HSE06 hybrid DFT run on spinel In2CdO4 (space group Fd-3m), +1% biaxial strain in the (110) plane finished: computed band gap = 2.5 eV
DFT (PBEsol) run on ZnHgBeS3 (space group Imm2), -0.75% biaxial strain in the (100) plane finished: computed band gap = 1.3 eV
HSE06 hybrid DFT run on HgNaCsTe2 (space group I-4m2) finished: computed band gap = 1.1 eV
QSGW run on Ge2Si (space group P3m1), -0.75% biaxial strain in the (0001) plane finished: computed band gap = 1.0 eV
HSE06 hybrid DFT run on ZrNbSi2O7 (space group C2) (remark: doubtful: a missing or small moment may come from starting with too little spin, or none) finished: computed band gap = 0.0 eV
HSE06+D3 run on CdI2-type HfSe2, +4.5% shear strain between [1-100] and [0001] finished: computed band gap = 1.1 eV; vs measured: unstrained HfSe2 (CdI2 type, P-3m1): band gap 1.13 eV (indirect, optical absorption)
HSE06 hybrid DFT run on ordered MoS0.75Se0.25Te (space group P3m1), +0.8% biaxial strain in the (0001) plane finished: computed band gap = 0.0 eV
HSE06 hybrid DFT run on Sn3Fe6SiGe2 (space group Immm) finished: computed band gap = 0.0 eV
SCAN run on Al3InN3As (space group R3m) finished: computed band gap = 0.0 eV
HSE06 hybrid DFT run on Ag5Hf (space group P4/mmm), -1% biaxial strain in the (001) plane finished: computed band gap = 0.0 eV
HSEsol run on CoSi2N2S2 (space group C2/m), at 2 GPa finished: computed band gap = 2.1 eV
HSE06 hybrid DFT run on ordered Mg0.25Cd0.25Zn0.5O (space group R3m) finished: computed band gap = 2.0 eV
HSE06 hybrid DFT run on Pt2Se2ClF3 (space group P1) finished: computed band gap = 2.5 eV
HSE06 hybrid DFT run on GeSi2 (space group P-3m1), at 2 GPa finished: computed band gap = 1.1 eV
MN12-SX run on α-GeTe (space group R3m), -0.5% uniaxial strain along [1-100] finished: computed band gap = 1.3 eV; vs measured: unstrained GeTe (R3m): optical gap 0.8 eV (crystalline, approximate absorption edge, probably Burstein-shifted above the true gap)
DFT (PBEsol) run on Sn2MgS3 (space group Immm), on the lattice of MgPb2S3 (remark: doubtful: the gap is so narrow that the bands may be crossed or inverted) finished: computed band gap = 0.1 eV
LAK run on TaHfF6 (space group Fm-3m) (remark: doubtful: a missing or small moment may come from starting with too little spin, or none) finished: computed band gap = 0.0 eV
revPBE0 run on HfNH (space group F-43m) finished: computed band gap = 3.8 eV
OFR2 run on Hf2PdAl3 (space group R-3m) finished: computed band gap = 0.0 eV
r2SCAN meta-GGA run on InPt2F8 (space group C2/m), +3% biaxial strain in the (010) plane finished: computed band gap = 0.0 eV
optB86b-vdW run on chalcopyrite AlCuSe2, +1% biaxial strain in the (100) plane finished: computed band gap = 1.0 eV; vs measured: unstrained AlCuSe2 (chalcopyrite, I-42d): band gap 2.67 eV
HISS run on AlW (space group Pmma), on the lattice of WIr finished: computed band gap = 0.0 eV
WC run on B2 SrO finished: computed band gap = 2.7 eV; vs measured: SrO (Fm-3m): band gap 5.7 eV
HSEsol run on AlGa2Tl2Sb5 (space group R3m) finished: computed band gap = 0.0 eV